Computed values

Crystal & Space group & Case & Method & Remark & Result \\
\hline
monoclinic ZrO2 & P21/c & interstitial Al & r²SCAN with HSE06 band edges + a polaron self-interaction correction & a lower state may be missing; a charge may not be stable; such peaks were too low in GaN & E_em (radiative h⁺ capture, initial charge +2) 3.27 eV \\
sinoite (disilicon dinitride oxide) & - & Sr incorporated on the Si sublattice (Sr_Si) & r²SCAN with HSE06 band edges + a polaron self-interaction correction & such peaks were too low in GaN & luminescence band maximum for radiative capture of an electron by the defect with charge -1 1.84 eV \\
HfZrO4 & Cmmm & In on Hf's site & r²SCAN with HSE06 band edges + a polaron self-interaction correction & such peaks were too low in GaN; this method missed its lab check on levels & luminescence band maximum for radiative capture of an electron by the defect with charge 0 3.35 eV \\
4H-silicon carbide & P6_3mc & vanadium incorporated on the Si sublattice, Wyckoff 2a site, 4-fold coordinated by C, mean neighbour distance 1.88 Å & r²SCAN with HSE06 band edges & such peaks were too low in GaN; this method missed its lab check on levels & luminescence band maximum for radiative capture of an electron by the defect with charge +1 1.31 eV \\